DFT results

crystal & space group & functional & result \\
\hline
CsInAl2Cl8 & R-3 & r2SCAN+rVV10 & 3p orbital population per Cl atom (occupied states) 5.5; band center ε_3p − E$_{VBM}$ of occupied Cl states -2.35 eV \\
PtSiSn & R$\bar{3}$m & r2SCAN & 5d orbital population per Pt atom (occupied states) 8.9; DOS-weighted average of E − E$_{F}$ over occupied Pt 5d states -4.65 eV; 5s orbital population per Sn atom (occupied states) 1.6; DOS-weighted average of E − E$_{F}$ over occupied Sn 5s states -6.86 eV; 5p orbital population per Sn atom (occupied states) 2.5; DOS-weighted average of E − E$_{F}$ over occupied Sn 5p states -3.05 eV \\